4H-SiC in P6<sub>3</sub>mc, F–N complex (F<sub>C</sub>–N<sub>C</sub>), in its lowest form at each charge by hybrid DFT (HSE06) (remark: it may have changed its form; not checked against measurements) => transition level above the valence band top at -1% strain under uniaxial stress along [100] in the most favourable orientation (0/-1) 2.997 eV